Calculated properties

Q: What does MACE-MPA-0 (machine-learned potential) give for As_Se (site 1 of 2) in orthorhombic BPSe₄ (space group #16) (substituted fraction x = 1/32) (remark: doubtful: it includes the strain energy of another functional's geometry)?
A: The substitutional energy is 0.6 eV.

Q: What does DFT (r2SCAN) give for Sb_Se (site 1 of 2) in trigonal Mo₂VSe₂Te₄ (space group #156) (substituted fraction x = 1/8) (remark: doubtful: it includes the strain energy of another functional's geometry)?
A: The substitutional energy is 1.6 eV.

Q: What does TM give for Te_As in orthorhombic MgSiPAs (space group #24) (substituted fraction x = 1/10) (remark: doubtful: it includes the strain energy of another functional's geometry)?
A: The substitutional energy is 1.1 eV.

Task: estimate the DFT (r2SCAN) result for Te_Ir in tetragonal Ba₂IrO₄ (space group #139) (substituted fraction x = 1/5) (remark: doubtful).
Answer: substitutional energy -0.4 eV

Task: estimate the PET-OMAD-S (machine-learned potential) result for Zn_Ga in tetragonal Mg₅GaSn (space group #123) (substituted fraction x = 1/8).
Answer: substitutional energy 0.2 eV

Q: What does r2SCAN+D3(BJ)-ATM+SOC give for Bi substituting for S (site 5 of 7) in Ta2W2S7Te (space group P3m1) (1 in 21)?
A: The substitutional energy is 2.3 eV.

Q: What does DFT (r2SCAN) give for Ta_Mg (site 1 of 2) in trigonal Mg₂SiO₄ (magnesium orthosilicate) (space group #164) (substituted fraction x = 1/8)?
A: The substitutional energy is 4.9 eV.

Q: What does DFT (r2SCAN) give for Pt_Co in tetragonal CoSn₂ (cobalt distannide) (space group #140) (substituted fraction x = 1/8)?
A: The substitutional energy is -1.1 eV.

Task: estimate the hybrid DFT (HSE06) result for Co substituting for Ni (next to 6 Fe and 6 Ni) in Fe2Ni7 (space group P-31m) (1 in 21) (remark: doubtful: the cells may be in different spin or electronic states, so their differences needn't come from the stated change).
Answer: substitutional energy 0.5 eV

Task: estimate the r2SCAN+rVV10 result for Mo_Se in beta-indium monoselenide (substituted fraction x = 1/16).
Answer: substitutional energy 5.3 eV

Task: estimate the MACE-MPA-0 (machine-learned potential) result for Zr substituting for Mo in MgMoN2 (space group P63/mmc) (1 in 8).
Answer: substitutional energy -1.4 eV

Q: What does hybrid DFT (HSE06) give for Sb_Ru in C54 RuAl₂ (substituted fraction x = 1/8) (remark: doubtful: it includes the strain energy of another functional's geometry)?
A: The substitutional energy is 6.6 eV.